Computed values

A nanosheet of α-molybdic anhydride (space group No. 62) (1L) was studied in rev-vdW-DF2, where its average electron effective mass equals 0.60 m_0. potassium metaplumbate (space group No. 63) was studied in PBE+D3, where its average electron effective mass equals 0.45 m_0. ordered GeS0.2Te0.8 (space group No. 8) was studied in LDA, where its average electron effective mass equals 0.23 m_0. Within r²SCAN+D3(BJ)-ATM, BaCaHfO6Sn (space group No. 82) is found to have an average electron effective mass of 0.41 m_0. Within r2SCAN, Ge2S5SbSc (space group No. 156) (remark: doubtful) is found to have an average electron effective mass of 0.85 m_0. AlGa2Li3O6 (space group No. 12) was studied in PBE, where its average electron effective mass equals 0.44 m_0. BaSrZrPbO6 (space group F-43m) was studied in TASK, where its average electron effective mass equals 0.36 m_0. 1T-hafnium(IV) selenide (space group No. 164) was studied in GLLB-SC, where its average electron effective mass equals 0.47 m_0. In2Te5 (space group Cmc21) was studied in r²SCAN+D3(BJ), where its average electron effective mass equals 0.27 m_0. MgZnCdO3 (space group Cm) was studied in mBJ, where its average electron effective mass equals 0.37 m_0. A nanosheet of 2H beta-gallium monoselenide (1L) was studied in r²SCAN+D3(BJ), where its average electron effective mass equals 0.17 m_0. Hf3S5Se (space group No. 157) was studied in rev-vdW-DF2, where its average electron effective mass equals 0.55 m_0. Within r²SCAN+D3(BJ)-ATM, S4Se2Sn3 (space group No. 2) is found to have an average electron effective mass of 0.36 m_0. Within revPBE+D3(BJ), ordered CdInAl0.5Ga0.5O4 (space group No. 12) is found to have an average electron effective mass of 0.19 m_0. Within r²SCAN+D3(BJ), a sheet of WMoS2Te2 (space group Cm) (3 layers) is found to have an average electron effective mass of 0.47 m_0. Within PBEsol, Sn2GeN4 (space group I-42d) is found to have an average electron effective mass of 0.10 m_0. Within r2SCAN, palladium thiophosphate (space group No. 164) is found to have an average electron effective mass of 1.12 m_0. ScGaAl6N8 (space group F-43m) was studied in PBEsol, where its average electron effective mass equals 0.52 m_0. Within MS2, As3BrCa6Cl2 (space group No. 157) is found to have an average electron effective mass of 0.34 m_0. InGaSe2 (space group P-3m1) was studied in PBE+D3(BJ), where its average electron effective mass equals 0.08 m_0. Within PBE, Al3As3In3P2Sb (space group No. 157) is found to have an average electron effective mass of 0.08 m_0. A sheet of PtZnO2 (space group P4/nmm) (3 layers) was studied in rev-vdW-DF2 (remark: doubtful: the result may have an error that comes from the set-up or the analysis), where its average electron effective mass equals 0.17 m_0. Within PBE+D3, BaCa2F6 (space group Immm) is found to have an average electron effective mass of 0.53 m_0. ordered In0.5GaAl0.5O3 (space group No. 146) was studied in PBE, where its average electron effective mass equals 0.23 m_0. ordered Sn0.5Si0.5O2 (space group No. 4) was studied in PBE, where its average electron effective mass equals 0.60 m_0. Hf2S8SnTi (space group No. 8) was studied in r2SCAN, where its average electron effective mass equals 0.56 m_0. AlN3Sc2 (space group No. 12) was studied in LDA (remark: doubtful: the gap is so narrow that the bands may be inverted), where its average electron effective mass equals 0.27 m_0. A sheet of InGaS2 (space group R3m) (2 layers) was studied in PBE+D3(BJ), where its average electron effective mass equals 0.21 m_0. Within r²SCAN+rVV10, a nanosheet of platinum disulphide (space group No. 164) (number of layers: 2) is found to have an average electron effective mass of 0.39 m_0. Al2Ga3InN6 (space group No. 157) was studied in PBEsol+D3, where its average electron effective mass equals 0.21 m_0. Within r2SCAN, Cd3Se2Te (space group No. 36) is found to have an average electron effective mass of 0.09 m_0. ordered Sr0.5Ca0.5PbTi2O6 (space group No. 139) was studied in PBE (remark: doubtful), where its average electron effective mass equals 0.64 m_0.